{"compound": "bilayer of a-Al2O3 on top of a-In3GaZn2O8", "system": "Al atom (bonded to 4 O at 1.80 to 2.18 Å and 1 S at 2.33 Å; bonded to the added S; 1.5 Å into the amorphous Al2O3 from the interface) at an O vacancy with added S (charge 0; 0.4 Å into the amorphous Al2O3 from the interface) in a stack", "method": "r2SCAN ΔSCF on HSE06 geometries", "remark": "atoms' shifts narrowly missed their lab check; one small model of the interface; includes a wider rearrangement of the stack; the frozen core made Al's shifts 12% off in test molecules", "core-level Al 2p binding-energy shift (relative to the mean line inside the amorphous Al2O3 without the defect) [eV]": 0.40}
{"compound": "thermal ALD of tungsten films on W(110) from WBr5, with Si2H6 as the second reactant", "system": "doses: 10 Pa for 2 s then 100 Pa for 10 s, with 5 s purges", "method": "a mean-field microkinetic model on optB88-vdW//rev-vdW-DF2 (worse than guessing on published processes)", "remark": "this model missed its lab check; self-limited growth, with solid WSi2 favoured", "net W growth per cycle (100 °C) [atoms/nm²]": 3.6}
{"compound": "α-cristobalite SiO2(101) with 4.9 single silanols per nm²", "system": "band of the Si-O stretch of OH bonded to Si (mixed with the bend of OH bonded to Si; motion of the slab's own bonds; the lower in wavenumber of 2 such; 3 modes per cell) at the reacting site before the step O-HfCl3* + glycol → O-HfCl2(OCH2CH2OH)* + HCl (earlier: HfCl4 binds at O-H and loses Cl as HCl), 1.6 nm² cell", "method": "rev-vdW-DF2", "mean length of the stretching bonds [Å]": 1.643}
{"compound": "gaseous H2O2", "system": "name: hydrogen peroxide", "method": "binary-encounter-Bethe (BEB) theory on G0W0 levels//ωB97X-D3(BJ)", "remark": "this method missed its lab check", "peak total electron-impact ionization cross section [Å²]": 4.16}